First-principles data

[r²SCAN+D3(BJ)] C6H8Tl2O4 (P-1) (remark: without LO-TO splitting): maximum zone-center phonon frequency (no LO-TO splitting) = 3330 cm^-1
[rigid-ion Morse (force field)] Gd2Ti2O7 (C2/m) (remark: without LO-TO splitting): maximum zone-center phonon frequency (no LO-TO splitting) = 925 cm^-1
[PBEsol] PbMgF4 (Cmcm) (remark: without LO-TO splitting): maximum zone-center phonon frequency (no LO-TO splitting) = 609 cm^-1
[SevenNet-0 (machine-learned potential)] Sr2ZrPbO6 (C2/m) (remark: without LO-TO splitting): maximum zone-center phonon frequency (no LO-TO splitting) = 681 cm^-1
[rVV10] SiHBr3 (P63), at 2 GPa (remark: without LO-TO splitting): maximum zone-center phonon frequency (no LO-TO splitting) = 2271 cm^-1
[r²SCAN+D3(BJ)] C32H22Br2O2 (P-1), at 2 GPa (remark: without LO-TO splitting): maximum zone-center phonon frequency (no LO-TO splitting) = 3237 cm^-1
[PET-MAD-S 1.6 (machine-learned potential)] NiTl2F6 (P-3m1) (remark: without LO-TO splitting): maximum zone-center phonon frequency (no LO-TO splitting) = 605 cm^-1
[PBEsol] Ni3Ag2Al (C2/m) (remark: without LO-TO splitting): maximum zone-center phonon frequency (no LO-TO splitting) = 277 cm^-1
[PET-OMat-S (machine-learned potential)] TiNi6Pb (P4/mmm) (remark: without LO-TO splitting): maximum zone-center phonon frequency (no LO-TO splitting) = 272 cm^-1
[PBEsol] Ru3Ni (Pmm2) (remark: without LO-TO splitting): maximum zone-center phonon frequency (no LO-TO splitting) = 265 cm^-1
[PBEsol] Hf3Ni (Cmcm) (remark: without LO-TO splitting): maximum zone-center phonon frequency (no LO-TO splitting) = 202 cm^-1
[MACE-MPA-0 (machine-learned potential)] Cr3Sn (Pm-3n) (remark: without LO-TO splitting): maximum zone-center phonon frequency (no LO-TO splitting) = 224 cm^-1
[MACE-MPA-0 (machine-learned potential)] MnNi3Pt (I4mm) (remark: not the ground state; without LO-TO splitting): maximum zone-center phonon frequency (no LO-TO splitting) = 221 cm^-1
[MACE-MPA-0 (machine-learned potential)] Fe2PtCo3Ir2 (Pmmm) (remark: without LO-TO splitting): maximum zone-center phonon frequency (no LO-TO splitting) = 227 cm^-1
[PBEsol] InBi (P4/nmm), biaxially strained by +3% in the (100) plane (remark: without LO-TO splitting): maximum zone-center phonon frequency (no LO-TO splitting) = 119 cm^-1
[MACE-MPA-0 (machine-learned potential)] YZrFeGe2 (C2/m) (remark: without LO-TO splitting): maximum zone-center phonon frequency (no LO-TO splitting) = 287 cm^-1